- RbTe<sub>2</sub>O<sub>6</sub> [Fd-3m, cubic], r2SCAN structure: LAK + Boltzmann transport with a constant relaxation time (remark: the same calculation in r2SCAN missed its lab check on Hall coefficients for a constant mean free path; its Fermi surface is small, so slight doping could change this greatly; the mean Hall coefficient's sign depends on the scattering that is assumed) ordinary weak-field Hall coefficient at 295 K (negative if electron-like) -14.6 ×10⁻¹⁰ m³/C
- IrO<sub>2</sub>H⁺ formation from gas-phase IrO<sub>2</sub>H<sub>2</sub> (e⁻ + IrO<sub>2</sub>H<sub>2</sub> → IrO<sub>2</sub>H⁺ + H + 2e⁻): r2SCAN-D4//ωB97X-D3(BJ) (remark: not checked against measurements) thermochemical threshold energy at 0 K 12.69 eV
- clean Ir(111), Cl atom (in Cl2Si; bonded to Si) of reacted SiH2Cl2 (split into Cl2Si (on Ir) and 2 × H (on Ir)), coverage 0.98 per nm²: r2SCAN+rVV10 (remark: other products may be lower) bond length Cl-Si 2.04 Å, height above the adsorbate-free surface's top heavy atom 3.6 Å
- amorphous indium gallium zinc oxide with an atomic ratio of In:Ga:Zn = 4:2:3, Zn atom (neighbours O at 1.93, 1.98, 2.17 and 2.37 Å; H at 1.70 Å; nearest metal Zn at 2.61 Å; 1.7 Å from the defect) at an O vacancy holding one H (charge +1; as H on metal; the missing O was bonded to 1 In, 1 Ga and 2 Zn; nearest metals Zn at 1.9 Å, Zn at 2.0 Å, Ga at 2.9 Å, Ga at 3.0 Å and In at 3.7 Å): r2SCAN ΔSCF (remark: not checked against measurements; a learned potential made the glass; includes a lasting rearrangement of the glass; without the cell's charged background, about 0.2 eV higher per unit of positive charge) core-level Zn 2p binding-energy shift (relative to its element's mean in the defect-free film) 0.46 eV